Simulation summary

With PBEsol, we obtain for orthorhombic HfZrMo2O8 in Pmmm, #47 (remark: doubtful) a largest local spin magnetic moment μ_spin of 1.211 μ_B.
Calculations on monoclinic PtPdS4 in P2/m, #10 with PET-OMat-S (machine-learned potential) (remark: doubtful: it includes the strain energy of another functional's geometry) yield a formation enthalpy of -0.3 eV atom⁻¹.
With PBE, we obtain for PdNi3Ge4 in P21/m a V/N of 14 Å³ per atom.
With PBE+rVV10L, we obtain for ScCu2 in I4/mmm (+1.6% biaxial strain in the (001) plane) a mean density of states in a window of roughly ±0.2 eV centred on E_F of 0.391 states/eV per atom, an average band velocity magnitude at E_F of 5.041 10⁵ m/s, an elastic strain energy of 3.242 meV/atom and a mean in-plane stress σ_∥ (positive = tensile) of 2.344 GPa.
With LDA, we obtain for trigonal Sn2PbSeTe2 in P3m1, #156 an elastic stiffness constant C44 of 39.72 GPa, a polycrystalline Poisson's ratio ν (Hill average) of 0.257, a polycrystalline longitudinal sound velocity of 3.407 km/s, a polycrystalline shear wave velocity of 1.948 km/s and a Debye temperature from elastic constants of 208.9 K.
Calculations on orthorhombic Ge3Si5 in Pmm2, #25 ((001) plane strained biaxially by +4.5%) with PBEsol yield a V/N of 22 Å³ per atom.
With LDA, we obtain for Hg2STe in R3m (+0.75% uniaxial strain along [11-20]) a ⟨ε_⊥⟩ of -0.284 %.
Calculations on rhombohedral Zr3V2N5 in R-3m, #166 (at a pressure of 15 GPa) with PBEsol yield a unit-cell parameter a of 3.066 Å, a unit-cell parameter c of 36.74 Å, a ρ of 7.421 g/cc, an average nearest-neighbor distance ⟨d_NN⟩ of 2.126 Å and an average Zr-site bond length (6 nearest neighbors) of 2.205 Å.